Calculated properties

With r²SCAN, we obtain for Al2InNi4Y (#166) a DOS near E_F (about ±0.2 eV) of 0.571 states/eV per atom, a Voigt–Reuss–Hill shear modulus of 42.88 GPa, an E_Hill of 110.6 GPa, a C11 of 201.1 GPa, a C12 of 79.44 GPa and a C13 of 52.99 GPa.

With GFN1-xTB (tight binding), we obtain for Pb5Se5Te (#12) a frequency of the lowest Γ-point optical mode (negative values denote imaginary frequencies) of 35.12 1/cm.

With r2SCAN+D3(BJ)-ATM, we obtain for C16H10ZnN4S4 (C2) (-1% biaxial strain in the (010) plane) a harmonic average of the effective mass of holes over crystal directions of 4.072 m₀, an energy relative to the unstrained structure of 0.115 meV/atom and a mean biaxial stress (tension positive) of -0.175 GPa.

Calculations on MoRe2B4 (Immm) with PET-OMat-S (machine-learned potential) yield a Voigt–Reuss–Hill shear modulus of 161.8 GPa, an E_Hill of 416.3 GPa, a Poisson's ratio (Voigt–Reuss–Hill average) of 0.286, a polycrystalline longitudinal elastic wave velocity v_l of 6.533 km s⁻¹, a shear sound speed (polycrystalline) of 3.575 km s⁻¹ and an elastic Debye temperature θ_D of 558.7 K.

With GGA-PBEsol, we obtain for Heusler FeCo2Ge (Fm-3m) (+2% biaxial strain in the (001) plane) an average Fermi velocity of 2.105 10⁵ m/s, a spin polarization near E_F of -66.90 %, a maximum site-projected spin moment of 2.759 μ_B, an energy relative to the unstrained structure of 5.465 meV/atom and a mean biaxial stress (tension positive) of 3.969 GPa.

Calculations on CdSc2SiO6 (R3) with MACE-MPA-0 (machine-learned potential) yield a cell volume per atom of 11 A^3/atom.

With rVV10, we obtain for C4H6AuF6N2P (#205) (+2% uniaxial strain along [110]) (remark: doubtful: the cells may differ in a second way, such as a distortion that only some of them made, so their differences needn't come from the stated change) a harmonic average of the effective mass of holes over crystal directions of 6.959 m₀ and an energy relative to the unstrained structure of -0.099 meV/atom.

Calculations on Fe3CrLi4O8 (#10) with LDA yield a net spin moment of 0.9 μB/atom.

With SevenNet-0 (machine-learned potential), we obtain for Sn2Cr (#180) (+1.5% biaxial strain in the (0001) plane, other dimensions held) an energy relative to the unstrained structure of 3.507 meV/atom and a mean biaxial stress (tension positive) of 1.614 GPa.

With DD-r2SCANH, we obtain for C5H5N3S (#2) a computed E_g (direct) of 4.488 eV.

With r²SCAN, we obtain for Sr2TeSeV4O16 (#12) an average electron effective mass of 1.13 m₀.

Calculations on Al5NiTaTi (#123) with HSE (remark: doubtful) yield a bulk modulus K of 120 GPa.